Simulation summary

DD-PBE0 on HSE06 geometries gives O in an interstitial position complexed with F in an interstitial position in diamond cubic Si (charge 0, spin 1/2, about Cs symmetry, nucleus: Si with 4 Si at 2.31 to 2.37 Å and 1 F at 2.49 Å, 2.33 Å from the atom with the most spin) (remark: this charge is never the stable one; the isotropic part lacks core polarization) a ²⁹Si a_iso of -49.7 MHz and an anisotropic HF interaction constant b for ²⁹Si (defined by A∥ = a + 2b) of -2.09 MHz.